## hydroxylated α-Al2O3(1-102) surface with 4.1 terminal and 4.1 bridging OH groups per nm², surface Al atom (bonded to 5 O, and to Br of the adsorbate; 1.6 Å below the adsorbate-free surface's top heavy atom) beside reacted HBr (split into Br (on Al) and H (on O)), 0.82 nm⁻² coverage
r2SCAN ΔSCF on r2SCAN+rVV10 geometries results
remark: its lab check passed, but had no case like this; its calibration, in a metal, may not carry over; other products may be lower
Al 2p3/2 core ionization energy (relative to the vacuum level of the surface with no adsorbate, calibrated using one experimental peak): 79.33 eV

## clean Al(111) surface, surface Al atom (bonded to 7 Al, and to C of the adsorbate; 0.3 Å above the adsorbate-free surface's top heavy atom) beside the adsorbed product of the step CoCp2 → Co(C5H5)* + C5H5*, 0.91 nm⁻² coverage
RPBE ΔSCF on r2SCAN+rVV10 geometries results
remark: its lab check passed, but had no case like this; the product may have lower forms
BE(Al 2p3/2) relative to the Fermi edge with single-line experimental calibration: 73.02 eV
ΔEB(Al 2p3/2) relative to the substrate line: 0.37 eV

## clean TiN(100), Al atom (bonded to H and 2 C, and to N of the surface) of intact adsorbed AlHMe2, 0.86 nm⁻² coverage
PBEsol ΔSCF on r2SCAN+rVV10 geometries results
remark: its lab check passed, but had no case like this; its calibration, in a metal, may not carry over
BE(Al 2p3/2) relative to the Fermi edge with single-line experimental calibration: 73.43 eV

## clean AlN(10-10), surface Al atom (bonded to 4 N, and to Ga of the adsorbate; 1.0 Å below the adsorbate-free surface's top heavy atom) beside reacted GaEt3 (split into C4H10Ga (on Al and N) and C2H5 (on Al)), 1.08 nm⁻² coverage
HSE06 ΔSCF on r2SCAN+rVV10 geometries results
remark: its lab check passed, but had no case like this; its calibration, in a metal, may not carry over; other products may be lower
Al 2p3/2 core ionization energy (relative to the vacuum level of the surface with no adsorbate, calibrated using one experimental peak): 77.64 eV